{"compound": "a Si dangling bond (backed by two Si and one Ge) near the interface of SiO2 on Si0.75Ge0.25(110) strained to Si", "system": "0.8 Å into the Si0.75Ge0.25 from interface 2, total charge 0, reaction: Si• + H2O → Si-OH + H", "method": "HISS", "remark": "one path at one site in one model; the bonds that change differ from those named; the released atom ends up bonded, not free; an end point may not be fully relaxed; not checked against measurements", "apparent activation energy relative to the separated neutral dangling bond and gas-phase H₂O [eV]": 1.29, "final-state energy on the reaction path, measured from the unreacted neutral dangling bond and isolated H₂O [eV]": 0.76}